DFT results

| Compound | Functional | Remark | Result |
|---|---|---|---|
| interface of InP with In0.625Ga0.375As0.8125P0.1875, pseudomorphic on InP(001) | HSE06 + spin-orbit coupling | - | conduction band lineup (In0.625Ga0.375As0.8125P0.1875 measured from InP) -0.288 eV; valence band lineup (InP measured from In0.625Ga0.375As0.8125P0.1875) -0.370 eV; computed band gap of InP 1.38 eV; computed band gap of In0.625Ga0.375As0.8125P0.1875 0.725 eV |
| CuTe(001) [Pmmn]/InP(110) [F-43m] contact | r2SCAN+rVV10 with HSE06 band edges | this method failed a lab check: a barrier's change between two metals on one substrate | Schottky barrier height for electrons 0.488 eV; Schottky barrier height for holes 0.894 eV |